Simulation summary

At the rVV10 level, ZrWS2Te2 [P3m1, no. 156] shows a density of states N(E) averaged over approximately E_F ± 0.2 eV of 0.441 states/eV per atom, a Voigt–Reuss–Hill shear modulus of 9.44 GPa, a polycrystalline Young's modulus (Hill) of 26.24 GPa, an elastic modulus C11 of 71.29 GPa, an elastic modulus C12 of 56.09 GPa and an elastic modulus C13 of 19.94 GPa. According to DFT (PBEsol), YCu3Si2 [Cmmm] has a density of states N(E) averaged over approximately E_F ± 0.2 eV of 0.291 states/eV per atom, a Voigt–Reuss–Hill shear modulus of 68.61 GPa, a polycrystalline Young's modulus (Hill) of 175.2 GPa, a ħω_p (directional average) of 5.060 eV, a directionally averaged resistivity–mean free path product of 14.27 10⁻¹⁶ Ω m² and a Poisson's ratio (Hill) of 0.276. At the HSE12s level, RuRh2Ag [P4/mmm, no. 123] shows a density of states N(E) averaged over approximately E_F ± 0.2 eV of 0.736 states/eV per atom and an avg. Fermi velocity v_F of 5.582 10⁵ m/s. At the rMS-RPBEl level, Ga2NAs [P3m1] (+1% biaxial strain in the (0001) plane) shows a density of states N(E) averaged over approximately E_F ± 0.2 eV of 0.138 states/eV per atom, an energy relative to the unstrained structure of 1.678 meV atom⁻¹ and an average in-plane stress (tensile positive) of 1.482 GPa. At the vdW-DF-cx level, ZnAu2Sn [Fm-3m, no. 225] (using the MgAu2Sn cell parameters) shows a density of states N(E) averaged over approximately E_F ± 0.2 eV of 0.380 states/eV per atom and an avg. Fermi velocity v_F of 11.97 10⁵ m/s. At the DFT (PBEsol) level, YZrF6 [Fm-3m, no. 225] (ε_[110] = +1%, uniaxial) shows a density of states N(E) averaged over approximately E_F ± 0.2 eV of 0.845 states/eV per atom, an energy relative to the unstrained structure of 0.009 meV atom⁻¹ and a uniaxial stress σ (positive in tension) of 0.033 GPa. At the DFT-LDA level, RhPdZnAl [P4mm, no. 99] shows a density of states N(E) averaged over approximately E_F ± 0.2 eV of 0.291 states/eV per atom and an avg. Fermi velocity v_F of 6.108 10⁵ m/s. At the optB88-vdW level, NbAuAl2 [P4/mmm, no. 123] (ε_biax = +2% in the (100) plane, all other strains zero) shows a density of states N(E) averaged over approximately E_F ± 0.2 eV of 0.342 states/eV per atom, an avg. Fermi velocity v_F of 4.788 10⁵ m/s, an energy relative to the unstrained structure of 11.67 meV atom⁻¹ and an average in-plane stress (tensile positive) of 5.603 GPa.